Task: estimate the r2SCAN meta-GGA result for a Ga atom (bonded to 4 O; 2.68 Å from the defect) at interstitial H (charge -1; as a hydroxyl; nearest metals Ga at 2.4 Å, Ga at 2.5 Å, Ga at 2.7 Å, In at 2.8 Å and Ga at 2.9 Å) in InGaZnO4 in the amorphous state (remark: such values missed their lab check; a learned potential made the glass; it may ionize in a larger cell; metals trap two of the electrons, and in HSE06 such forms are almost never as stable as charge +1).
Answer: quadrupole coupling C_Q of ⁷¹Ga 20.7 MHz and field-gradient asymmetry η 0.79